With HSE06, we obtain for RaSrCu4O8 in Cmmm a calculated energy gap of 2.65 eV.
Calculations on hexagonal KNbS2 in P63/mmc, No. 194 with evGW0 yield a calculated energy gap of 1.41 eV.
Calculations on Li2MgHfNb2W3O18 in P1 with HSE06 yield a calculated energy gap of 4.49 eV.
Calculations on orthorhombic SrPb2SeS2 in Immm, No. 71 with G0W0 with spin-orbit coupling yield a calculated energy gap of 1.74 eV.
Calculations on tetragonal BaMgBiH in P4/nmm, No. 129 with r²SCAN yield a calculated energy gap of 1.08 eV.
With r²SCAN, we obtain for orthorhombic MoO2F2 in Cmcm, No. 63 a calculated energy gap of 3.42 eV.
Calculations on orthorhombic CuHgInTe3 in P2221, No. 17 with HSE06 yield a calculated energy gap of 0.64 eV.
Calculations on CsAgSe in P63/mmc with HSE06 yield a calculated energy gap of 1.28 eV.
Calculations on triclinic NaB7PO2N7F2 in P-1, No. 2 with HSE06 yield a calculated energy gap of 5.03 eV.
With r²SCAN, we obtain for KAsP2O7 in P-1 (no spin) a calculated energy gap of 5.34 eV.
Calculations on triclinic Ti5WO13 in P-1, No. 2 with HSE06 yield a calculated energy gap of 3.79 eV.
Calculations on Mg4Ti3O10 in P-1 with DD-RSH-CAM yield a calculated energy gap of 6.33 eV.
Calculations on MgSn6Ge7Te14 in R3 with r2SCAN+rVV10 yield a calculated energy gap of 0.60 eV.
With DD-RSH-CAM with spin-orbit coupling, we obtain for monoclinic HfSnO4 in P21/c, No. 14 a calculated energy gap of 5.55 eV.
With HSE06, we obtain for trigonal Na3Ba2NbP4 in P-3m1, No. 164 a calculated energy gap of 0.99 eV.
Calculations on orthorhombic RuBeSi in Fdd2, No. 43 with HSE06 yield a calculated energy gap of 1.33 eV.
Calculations on tetragonal CsCdP in I41/acd, No. 142 with HSE06 yield a calculated energy gap of 1.36 eV.
Calculations on LuAu3Ga2O6 in P63/mcm with HSE06 yield a calculated energy gap of 1.76 eV.
With DD-r2SCANH with spin-orbit coupling, we obtain for cubic Na4Zn3V3O12Cl in P-43n, No. 218 a calculated energy gap of 7.21 eV.
Calculations on Heusler Pd2ZrIn with r²SCAN yield a calculated energy gap of 0.00 eV. Measurements on it find a band gap of 0 eV (Heusler, a metal, no gap).
With HSE06, we obtain for cubic LiBa2Bi in Fm-3m, No. 225 a calculated energy gap of 0.00 eV.
With HSE06, we obtain for monoclinic PbTaO3F in P21/c, No. 14 a calculated energy gap of 4.70 eV.
Calculations on tetragonal BaZn2Ga2N4 in P42/m, No. 84 with HSE06 yield a calculated energy gap of 2.12 eV.
With r²SCAN, we obtain for cubic Ti2CuZn in Fm-3m, No. 225 a calculated energy gap of 0.00 eV.
With HSE06, we obtain for orthorhombic K2NaGaSb2 in Ibam, No. 72 a calculated energy gap of 1.09 eV.
With HSE06, we obtain for trigonal ordered CuSn0.5Si0.5S2 in P31, No. 144 a calculated energy gap of 2.43 eV.
Calculations on CdZn2Te3 in Cc with HSE06 yield a calculated energy gap of 1.94 eV.
With HSE06, we obtain for cubic PtZnP6 in Pn-3, No. 201 a calculated energy gap of 0.00 eV.
Calculations on orthorhombic PbGa4Ge3Sb4O24 in Pmm2, No. 25 with HSE06 yield a calculated energy gap of 2.78 eV.
With DD-r2SCANH with spin-orbit coupling, we obtain for triclinic Cd2ZnGaSi2As5S in P1, No. 1 a calculated energy gap of 2.10 eV.
With HSE06, we obtain for orthorhombic Cs2CdSiSe4 in Pca21, No. 29 a calculated energy gap of 2.91 eV.
With r²SCAN, we obtain for orthorhombic Co2Si a calculated energy gap of 0.00 eV. When Co2Si (Pnma) is measured, the band gap is 0 eV (metallic, no gap).